First-principles data

r2SCAN+rVV10 run on bare Ru(0001), (1,3-cyclohexadiene)(p-cymene)ruthenium adsorbed on a full inhibitor layer of butanethiol (bound by BuSH → C4H9S* + ½ H2; 5.7 per nm²), less one molecule per cell,, 1.57 nm² cell finished: nearest molecule-to-inhibitor H-H distance = 2.14 angstrom, height of the precursor Ru atom above the topmost heavy atom of the undisturbed layer = 2.7 angstrom, q_Bader of the adsorbed molecule = 0.01 e
r2SCAN+rVV10 run on bare W(110), tetrakis(dimethylamido)hafnium adsorbed on a full inhibitor layer of methanethiol (bound by MeSH → CH3S* + ½ H2; 8.1 per nm²), 1.48 nm² cell finished: nearest molecule-to-inhibitor H-H distance = 2.20 angstrom, height of the precursor Hf atom above the topmost heavy atom of the undisturbed layer = 3.9 angstrom, q_Bader of the adsorbed molecule = 0.00 e